Compound & Symmetry & Method & Remark & Electron effective mass [m₀] \\
\hline
Ba3S2Te & P-3m1 & DFT-r2SCAN & - & 0.43 \\
LiTaRuGe & F-43m & DFT-r2SCAN & - & 0.38 \\
Sr2PtSe & R-3m & TASK & - & 0.31 \\
HgBe4Se4Te & Imm2 & DFT-r2SCAN & - & 0.28 \\
Mg6Te5S & P31m & DFT-r2SCAN & - & 0.22 \\
Al2SnS & I-42d & DFT (LDA) & - & 0.29 \\
RbScZnCl6 & P312 & r2SCAN+rVV10 & doubtful & 2.17 \\
In4AlN5 & R3m & DFT-r2SCAN & - & 0.05 \\
Tl2ZnF4 & I4/mmm & EV93 & - & 0.49 \\
ZnSc2SSe3 & P1 & DFT-PBEsol & - & 1.15 \\
ZnAl4P4S & R3m & optB86b-vdW & - & 0.36 \\
Mg2PbS3 & P-3m1 & DFT (LDA) & - & 0.38 \\
RbKMgH4 & I4mm & DFT-PBEsol & - & 0.44 \\
CaBePH & P3m1 & DFT-PBEsol & - & 0.67 \\
BaCaW2S8 & I-4 & DFT-PBEsol & - & 0.93 \\
Ba6Bi3IBr2 & C2/m & DFT-HSE06 & doubtful & 0.41 \\
Zn2C3 & C2/m & DFT-PBEsol & - & 0.87 \\
CsCu2VS4 & Ama2 & DFT-PBEsol & - & 3.02 \\
K2Be2PAs & P-6m2 & DFT-r2SCAN & - & 0.45 \\
In4GaAlN6 & P3m1 & DFT-r2SCAN & - & 0.08 \\
CaAl2S4 & I422 & DFT-PBEsol & - & 0.48 \\
CaS2 & Immm & DFT-r2SCAN & - & 0.34 \\
RbCsSc2Se4 & P-6m2 & PBEsol+SOC & - & 0.61 \\
Fr2CsK3Cl6 & C2/m & r2SCAN+D4+SOC & - & 0.42 \\
Ga2In2BN5 & Imm2 & DFT-PBEsol & - & 0.12 \\
MgCd3S2TeSe & Cm & rMGGAC & - & 0.22 \\
Rb3I2Cl & Cmcm & DFT-r2SCAN & - & 0.38 \\
AgCuCdSiTe4 & I-4 & mBEEF & - & 0.09 \\
Ba3Sr3As4P2 & P-62m & HISS & - & 0.28 \\
CdBe4Te5 & I-4m2 & DFT-r2SCAN & - & 0.38 \\
LaY3Se8 & Cm & DFT-r2SCAN & - & 1.15 \\
Mg4ZnO5 & R-3m & TASK & - & 0.49 \\